Relaxed structures from a DFT study of Ni substituting for Cu at the coincidence interface of Al-terminated θ-CuAl2(001) with Ta-terminated WC-type TaN(0001)

They can include metastable forms and reference structures, such as a clean host or a free molecule. Learned potentials proposed many of the starting structures, and made any amorphous part.

A slab (Al62Cu30N45NiTa60), relaxed in r2SCAN with the first 48 atoms held:
198
Lattice="6.0007 6.0007 0 -12.0015 6.0007 0 0 0 35.52" pbc="T T F"
N 1.68 2.054 13.746
N -9.531 5.256 13.701
N -1.928 5.659 13.749
N 5.671 6.046 13.747
N -4.745 6.469 13.737
N -7.523 7.259 13.728
N -5.535 9.249 13.729
N -1.137 2.862 13.8
N -3.934 3.651 13.75
N 3.668 4.057 13.757
N -6.737 4.447 13.77
N 0.883 4.844 13.791
N 2.879 6.842 13.792
N 0.071 7.654 13.776
N -2.721 8.462 13.771
Ta -2.366 4.076 15.233
Ta -5.137 4.861 15.187
Ta -7.973 5.676 15.172
Ta -0.339 6.023 15.22
Ta -10.721 6.429 15.155
Ta -3.154 6.846 15.186
Ta 1.687 8.048 15.224
Ta -8.712 8.436 15.191
Ta -3.969 9.682 15.174
Ta -6.727 10.421 15.196
Ta -1.525 1.22 15.271
Ta 0.488 3.234 15.269
Ta 2.478 5.23 15.32
Ta -5.948 7.657 15.251
Ta -1.124 8.832 15.311
Cu -6.841 4.748 17.242
Cu -3.059 8.53 17.239
Cu -9.945 7.494 17.337
Cu -5.804 11.642 17.342
Cu -2.603 2.602 17.419
Cu -0.912 4.29 17.423
Al -4.739 3.614 17.632
Al -9.335 5.018 17.601
Al -1.927 6.425 17.613
Al -4.758 6.456 17.589
Al 0.818 6.852 17.598
Al -8.035 9.699 17.561
Al -7.471 7.071 17.698
Al -5.394 9.16 17.7
Al -0.283 1.967 17.804
Al 1.44 4.119 17.8
Al 3.557 6.237 17.795
Al -1.16 8.836 18.72
Ta -1.534 1.257 6.514
Ta 0.467 3.257 6.513
Ta -2.331 4.054 6.514
Ta -5.13 4.853 6.507
Ta 2.467 5.257 6.514
Ta -7.932 5.655 6.5
Ta -0.331 6.055 6.515
Ta -10.735 6.458 6.503
Ta -3.13 6.854 6.507
Ta -5.932 7.655 6.5
Ta 1.669 8.055 6.515
Ta -8.734 8.458 6.504
Ta -1.129 8.854 6.508
Ta -3.931 9.655 6.5
Ta -6.734 10.458 6.504
N 1.665 2.059 7.98
N -1.133 2.856 7.989
N -3.932 3.654 7.987
N 3.665 4.059 7.981
N -6.732 4.454 7.979
N 0.868 4.856 7.99
N -9.534 5.257 7.973
N -1.931 5.655 7.987
N 5.665 6.059 7.98
N -4.732 6.455 7.978
N 2.868 6.856 7.99
N -7.534 7.258 7.973
N 0.069 7.655 7.988
N -2.731 8.455 7.979
N -5.534 9.258 7.974
Ta -1.528 1.251 9.416
Ta 0.472 3.252 9.416
Ta -2.326 4.05 9.414
Ta -5.126 4.849 9.405
Ta 2.473 5.251 9.417
Ta -7.927 5.65 9.396
Ta -0.326 6.05 9.416
Ta -10.729 6.452 9.399
Ta -3.126 6.85 9.405
Ta -5.927 7.65 9.397
Ta 1.674 8.05 9.416
Ta -8.729 8.452 9.401
Ta -1.125 8.849 9.409
Ta -3.926 9.65 9.396
Ta -6.729 10.452 9.401
N -9.531 5.253 10.846
N 1.668 2.058 10.859
N -1.13 2.853 10.879
N -3.93 3.651 10.87
N 3.667 4.057 10.863
N -6.73 4.449 10.861
N 0.871 4.853 10.88
N -1.928 5.653 10.87
N 5.666 6.056 10.86
N -4.731 6.454 10.858
N 2.871 6.853 10.88
N -7.53 7.255 10.851
N 0.07 7.653 10.875
N -2.726 8.454 10.862
N -5.531 9.254 10.851
Ta -1.529 1.252 12.337
Ta 0.471 3.251 12.337
Ta -2.327 4.05 12.325
Ta -5.129 4.849 12.31
Ta 2.473 5.251 12.34
Ta -7.926 5.649 12.295
Ta -0.324 6.051 12.329
Ta -10.73 6.453 12.293
Ta -3.126 6.852 12.31
Ta -5.928 7.652 12.303
Ta 1.673 8.048 12.329
Ta -8.728 8.453 12.305
Ta -1.126 8.85 12.333
Ta -3.925 9.65 12.295
Ta -6.73 10.452 12.306
Cu -3.778 1.976 19.349
Cu -9.133 8.396 19.309
Cu -6.727 10.839 19.299
Cu -0.329 5.447 19.374
Cu -6.325 5.248 19.453
Cu -3.549 8.003 19.461
Al -2.294 3.952 19.862
Al -10.62 6.299 19.881
Al -1.506 1.157 20.37
Al 0.525 3.179 20.39
Al -5.46 9.153 20.634
Al -2.681 10.328 20.63
Al -5.532 3.128 20.733
Al 3.382 4.309 20.668
Al -4.252 5.957 20.676
Al 1.528 6.133 20.745
Al -7.383 7.194 20.654
Al -1.469 7.208 20.774
Cu -9.511 8.086 21.615
Cu -6.42 11.231 21.62
Cu -3.46 2.203 21.726
Cu -0.544 5.135 21.761
Cu -6.505 5.162 21.832
Cu -3.511 8.158 21.86
Al 0.428 1.275 22.741
Al -7.436 9.161 22.808
Al -1.463 3.159 22.947
Al -4.393 4.239 22.863
Al 1.535 4.185 22.874
Al -8.571 6.059 22.948
Al 3.48 6.164 22.878
Al -2.539 6.122 23.024
Al -5.561 7.223 23.004
Al 0.44 7.182 23.033
Al -1.507 9.1 23.002
Al -4.497 10.156 23.07
Cu -9.461 8.173 24.009
Cu -6.521 11.255 24.037
Cu -3.533 2.24 24.127
Cu -6.399 5.08 24.221
Cu -0.466 5.161 24.261
Cu -3.573 8.156 24.36
Cu -6.001 8.97 24.899
Al -10.508 6.265 25.072
Al -1.449 1.207 25.224
Al 0.612 3.075 25.179
Al 3.581 4.092 25.245
Al 1.664 5.999 25.327
Al -7.626 7.039 25.319
Al -2.562 10.27 25.3
Al -4.242 4.437 25.533
Al -0.146 8.506 25.48
Cu -1.92 3.654 25.582
Al -2.189 6.516 25.633
Al -4.99 7.009 26.167
Cu -3.654 2.079 26.498
Cu -6.27 11.194 26.534
Cu -6.445 5.026 26.601
Ni -9.423 7.944 26.661
Cu -4.405 9.352 26.797
Al -0.404 4.904 27.028
Al -7.014 9.015 27.332
Al 0.25 1.707 27.452
Al 2.061 4.061 27.506
Al -10.072 5.649 27.602
Al 3.824 6.132 27.628
Al -2.975 5.239 27.942
Al -1.164 7.341 28.022
Al -2.121 9.875 28.003
Al -5.16 3.32 28.082
Al 1.311 6.596 28.123
Al -7.771 6.665 28.103
Al -1.995 2.85 28.16
Al -3.744 7.742 28.539
Al -5.493 5.783 28.939

A slab (Al62Cu30N45NiTa60), relaxed in r2SCAN with the first 48 atoms held:
198
Lattice="6.0007 6.0007 0 -12.0015 6.0007 0 0 0 35.52" pbc="T T F"
N 1.68 2.054 13.746
N -9.531 5.256 13.701
N -1.928 5.659 13.749
N 5.671 6.046 13.747
N -4.745 6.469 13.737
N -7.523 7.259 13.728
N -5.535 9.249 13.729
N -1.137 2.862 13.8
N -3.934 3.651 13.75
N 3.668 4.057 13.757
N -6.737 4.447 13.77
N 0.883 4.844 13.791
N 2.879 6.842 13.792
N 0.071 7.654 13.776
N -2.721 8.462 13.771
Ta -2.366 4.076 15.233
Ta -5.137 4.861 15.187
Ta -7.973 5.676 15.172
Ta -0.339 6.023 15.22
Ta -10.721 6.429 15.155
Ta -3.154 6.846 15.186
Ta 1.687 8.048 15.224
Ta -8.712 8.436 15.191
Ta -3.969 9.682 15.174
Ta -6.727 10.421 15.196
Ta -1.525 1.22 15.271
Ta 0.488 3.234 15.269
Ta 2.478 5.23 15.32
Ta -5.948 7.657 15.251
Ta -1.124 8.832 15.311
Cu -6.841 4.748 17.242
Cu -3.059 8.53 17.239
Cu -9.945 7.494 17.337
Cu -5.804 11.642 17.342
Cu -2.603 2.602 17.419
Cu -0.912 4.29 17.423
Al -4.739 3.614 17.632
Al -9.335 5.018 17.601
Al -1.927 6.425 17.613
Al -4.758 6.456 17.589
Al 0.818 6.852 17.598
Al -8.035 9.699 17.561
Al -7.471 7.071 17.698
Al -5.394 9.16 17.7
Al -0.283 1.967 17.804
Al 1.44 4.119 17.8
Al 3.557 6.237 17.795
Al -1.16 8.836 18.72
Ta -1.534 1.257 6.513
Ta 0.467 3.257 6.513
Ta -2.331 4.054 6.514
Ta -5.13 4.853 6.507
Ta 2.467 5.257 6.514
Ta -7.932 5.655 6.5
Ta -0.331 6.055 6.515
Ta -10.735 6.458 6.503
Ta -3.13 6.854 6.507
Ta -5.932 7.655 6.5
Ta 1.669 8.055 6.515
Ta -8.734 8.458 6.504
Ta -1.129 8.854 6.508
Ta -3.931 9.655 6.5
Ta -6.734 10.458 6.504
N 1.665 2.059 7.98
N -1.133 2.856 7.989
N -3.932 3.654 7.987
N 3.666 4.059 7.981
N -6.732 4.454 7.979
N 0.868 4.857 7.99
N -9.534 5.257 7.973
N -1.931 5.655 7.987
N 5.665 6.059 7.98
N -4.732 6.455 7.978
N 2.868 6.856 7.99
N -7.534 7.258 7.973
N 0.069 7.655 7.988
N -2.731 8.455 7.979
N -5.534 9.258 7.973
Ta -1.528 1.251 9.416
Ta 0.472 3.252 9.415
Ta -2.326 4.05 9.414
Ta -5.126 4.849 9.405
Ta 2.473 5.251 9.417
Ta -7.927 5.65 9.396
Ta -0.326 6.05 9.416
Ta -10.729 6.452 9.399
Ta -3.126 6.85 9.405
Ta -5.927 7.651 9.397
Ta 1.674 8.05 9.416
Ta -8.729 8.452 9.401
Ta -1.125 8.849 9.409
Ta -3.926 9.65 9.396
Ta -6.729 10.452 9.401
N -9.531 5.253 10.846
N 1.668 2.058 10.859
N -1.13 2.853 10.879
N -3.93 3.651 10.87
N 3.667 4.057 10.863
N -6.73 4.449 10.861
N 0.871 4.853 10.88
N -1.928 5.653 10.87
N 5.666 6.056 10.86
N -4.731 6.454 10.858
N 2.871 6.853 10.88
N -7.53 7.255 10.851
N 0.07 7.653 10.875
N -2.726 8.454 10.862
N -5.531 9.254 10.851
Ta -1.529 1.252 12.337
Ta 0.471 3.251 12.336
Ta -2.327 4.05 12.325
Ta -5.129 4.849 12.31
Ta 2.473 5.251 12.34
Ta -7.926 5.649 12.295
Ta -0.324 6.051 12.329
Ta -10.73 6.453 12.293
Ta -3.126 6.852 12.31
Ta -5.928 7.652 12.303
Ta 1.673 8.048 12.329
Ta -8.728 8.453 12.305
Ta -1.126 8.85 12.333
Ta -3.925 9.65 12.295
Ta -6.73 10.452 12.306
Cu -3.773 1.969 19.346
Cu -9.145 8.394 19.32
Cu -6.734 10.842 19.3
Cu -6.324 5.256 19.449
Cu -0.324 5.444 19.375
Cu -3.544 7.998 19.457
Al -2.29 3.949 19.867
Al -10.621 6.296 19.883
Al -1.502 1.154 20.37
Al 0.533 3.176 20.401
Al -5.461 9.155 20.627
Al -2.671 10.334 20.619
Al -5.522 3.131 20.722
Al 3.388 4.296 20.685
Al -4.244 5.956 20.669
Al 1.534 6.125 20.745
Al -7.386 7.203 20.66
Al -1.461 7.207 20.772
Cu -9.506 8.087 21.644
Cu -6.419 11.232 21.621
Cu -3.45 2.199 21.72
Cu -0.539 5.131 21.761
Cu -6.497 5.17 21.823
Cu -3.501 8.164 21.848
Al 0.435 1.264 22.767
Al -4.38 4.238 22.843
Al -7.447 9.155 22.84
Al -1.457 3.155 22.95
Al 1.538 4.174 22.897
Al 3.47 6.151 22.876
Al -8.566 6.065 22.957
Al -2.537 6.124 23.027
Al -5.546 7.231 22.985
Al 0.444 7.175 23.022
Al -1.484 9.107 22.979
Al -4.492 10.169 23.037
Cu -6.536 11.244 24.035
Cu -3.54 2.236 24.116
Cu -9.469 8.156 24.066
Cu -6.369 5.08 24.208
Cu -0.465 5.166 24.26
Cu -3.542 8.18 24.328
Cu -5.954 8.984 24.878
Al -10.507 6.178 25.086
Al -1.461 1.186 25.222
Al 0.566 3.058 25.185
Al -8.515 4.271 25.271
Al 1.687 5.966 25.314
Al -7.559 7.054 25.311
Al 3.649 4.049 25.355
Al -4.196 4.467 25.505
Al -0.092 8.544 25.473
Cu -1.916 3.64 25.569
Al -2.127 6.592 25.622
Al -4.902 7.035 26.1
Cu -3.656 2.066 26.479
Cu -6.278 11.172 26.548
Cu -6.384 5.071 26.591
Cu -9.427 7.911 26.695
Ni -4.261 9.366 26.715
Al -0.411 4.939 26.992
Al -6.641 8.901 27.383
Al 0.2 1.634 27.493
Al 1.989 4.071 27.533
Al 3.793 6.105 27.613
Al -10.106 5.553 27.681
Al -2.959 5.292 27.91
Al -2.072 9.848 27.892
Al -2.016 2.876 28.137
Al -5.108 3.352 28.077
Al -7.761 6.634 28.112
Al 1.315 6.619 28.144
Al -1.143 7.36 28.077
Al -3.765 7.828 28.453
Al -5.446 5.818 28.932

A slab (Al62Cu30N45NiTa60), relaxed in r2SCAN with the first 48 atoms held:
198
Lattice="6.0007 6.0007 0 -12.0015 6.0007 0 0 0 35.52" pbc="T T F"
N 1.68 2.054 13.746
N -9.531 5.256 13.701
N -1.928 5.659 13.749
N 5.671 6.046 13.747
N -4.745 6.469 13.737
N -7.523 7.259 13.728
N -5.535 9.249 13.729
N -1.137 2.862 13.8
N -3.934 3.651 13.75
N 3.668 4.057 13.757
N -6.737 4.447 13.77
N 0.883 4.844 13.791
N 2.879 6.842 13.792
N 0.071 7.654 13.776
N -2.721 8.462 13.771
Ta -2.366 4.076 15.233
Ta -5.137 4.861 15.187
Ta -7.973 5.676 15.172
Ta -0.339 6.023 15.22
Ta -10.721 6.429 15.155
Ta -3.154 6.846 15.186
Ta 1.687 8.048 15.224
Ta -8.712 8.436 15.191
Ta -3.969 9.682 15.174
Ta -6.727 10.421 15.196
Ta -1.525 1.22 15.271
Ta 0.488 3.234 15.269
Ta 2.478 5.23 15.32
Ta -5.948 7.657 15.251
Ta -1.124 8.832 15.311
Cu -6.841 4.748 17.242
Cu -3.059 8.53 17.239
Cu -9.945 7.494 17.337
Cu -5.804 11.642 17.342
Cu -2.603 2.602 17.419
Cu -0.912 4.29 17.423
Al -4.739 3.614 17.632
Al -9.335 5.018 17.601
Al -1.927 6.425 17.613
Al -4.758 6.456 17.589
Al 0.818 6.852 17.598
Al -8.035 9.699 17.561
Al -7.471 7.071 17.698
Al -5.394 9.16 17.7
Al -0.283 1.967 17.804
Al 1.44 4.119 17.8
Al 3.557 6.237 17.795
Al -1.16 8.836 18.72
Ta -1.534 1.257 6.514
Ta 0.467 3.257 6.513
Ta -2.331 4.054 6.514
Ta -5.13 4.853 6.507
Ta 2.467 5.257 6.514
Ta -7.932 5.655 6.5
Ta -0.33 6.055 6.515
Ta -10.735 6.457 6.503
Ta -3.13 6.854 6.507
Ta -5.932 7.655 6.5
Ta 1.67 8.055 6.515
Ta -8.734 8.458 6.504
Ta -1.129 8.854 6.508
Ta -3.931 9.655 6.5
Ta -6.734 10.458 6.504
N 1.665 2.059 7.98
N -1.133 2.856 7.989
N -3.932 3.654 7.987
N 3.666 4.059 7.981
N -6.732 4.454 7.979
N 0.868 4.856 7.99
N -9.534 5.257 7.973
N -1.931 5.655 7.987
N 5.665 6.059 7.98
N -4.732 6.455 7.978
N 2.868 6.856 7.99
N -7.534 7.257 7.973
N 0.069 7.655 7.988
N -2.731 8.455 7.979
N -5.534 9.258 7.974
Ta -1.528 1.251 9.416
Ta 0.472 3.252 9.416
Ta -2.326 4.05 9.415
Ta -5.126 4.849 9.405
Ta 2.473 5.251 9.417
Ta -7.927 5.65 9.396
Ta -0.326 6.05 9.416
Ta -10.729 6.452 9.399
Ta -3.125 6.85 9.405
Ta -5.927 7.651 9.397
Ta 1.674 8.05 9.416
Ta -8.729 8.452 9.401
Ta -1.125 8.849 9.409
Ta -3.926 9.65 9.396
Ta -6.729 10.452 9.401
N -9.531 5.253 10.846
N 1.668 2.058 10.859
N -1.13 2.853 10.879
N -3.93 3.651 10.87
N 3.667 4.057 10.863
N -6.73 4.449 10.861
N 0.871 4.853 10.88
N -1.928 5.653 10.87
N 5.666 6.056 10.86
N -4.731 6.454 10.858
N 2.871 6.853 10.88
N -7.53 7.255 10.851
N 0.071 7.653 10.875
N -2.726 8.454 10.862
N -5.531 9.254 10.851
Ta -1.529 1.252 12.337
Ta 0.471 3.251 12.337
Ta -2.327 4.05 12.325
Ta -5.129 4.849 12.311
Ta 2.473 5.251 12.34
Ta -7.926 5.649 12.295
Ta -0.324 6.051 12.329
Ta -10.73 6.453 12.293
Ta -3.126 6.852 12.31
Ta -5.928 7.652 12.303
Ta 1.673 8.048 12.33
Ta -8.728 8.453 12.305
Ta -1.126 8.85 12.333
Ta -3.925 9.65 12.295
Ta -6.73 10.452 12.306
Cu -9.153 8.409 19.321
Cu -6.722 10.835 19.316
Cu -3.775 1.954 19.352
Cu -6.294 5.282 19.43
Cu -0.311 5.453 19.365
Cu -3.55 8.017 19.466
Al -2.266 3.925 19.814
Al -10.631 6.308 19.886
Al -1.498 1.144 20.389
Al 0.531 3.176 20.403
Al -8.674 4.349 20.606
Al -5.523 3.14 20.714
Al 3.398 4.296 20.71
Al -4.223 5.956 20.676
Al -7.385 7.229 20.651
Al -5.457 9.163 20.671
Al 1.529 6.124 20.774
Al -1.458 7.209 20.766
Cu -9.518 8.097 21.648
Cu -3.459 2.209 21.719
Cu -0.561 5.117 21.739
Cu -6.427 11.233 21.663
Cu -6.492 5.202 21.785
Cu -3.491 8.18 21.868
Al 0.463 1.231 22.83
Al -4.415 4.245 22.856
Al 1.518 4.19 22.893
Al -8.581 6.097 22.936
Al 3.47 6.159 22.9
Al -7.442 9.162 22.884
Al -1.475 9.168 22.93
Al -1.45 3.125 22.951
Al -2.55 6.117 23.002
Al 0.396 7.223 23.05
Al -5.528 7.251 23.032
Al -4.49 10.198 23.083
Cu -3.524 2.247 24.102
Cu -9.507 8.162 24.068
Cu -6.511 11.267 24.106
Cu -6.399 5.123 24.163
Cu -0.52 5.167 24.219
Cu -3.495 8.174 24.311
Cu -5.911 9.055 25.004
Al 0.52 3.135 25.169
Al -7.525 7.146 25.24
Al -1.545 1.175 25.264
Al 3.532 4.195 25.28
Al -8.548 4.432 25.26
Al 1.517 6.067 25.337
Al -10.539 6.241 25.395
Al -4.268 4.526 25.535
Al -0.365 8.671 25.504
Cu -1.934 3.608 25.634
Al -2.159 6.35 25.659
Al -4.779 7.231 26.296
Cu -3.879 2.186 26.443
Cu -6.449 5.205 26.554
Cu -9.49 8.222 26.586
Ni -2.635 8.467 26.6
Cu -6.49 11.198 26.627
Al -0.634 4.848 27.349
Al -4.393 10.123 27.262
Al -6.988 8.8 27.415
Al 0.108 1.834 27.491
Al 1.945 4.293 27.542
Al -8.53 6.371 27.715
Al 3.723 6.345 27.785
Al -5.203 3.59 28.148
Al 1.155 6.751 28.123
Al -2.378 2.998 28.225
Al -3.297 5.564 28.214
Al -1.326 7.377 28.315
Al -7.863 3.994 28.411
Al -5.953 6.428 28.694
Al -3.829 8.099 28.938
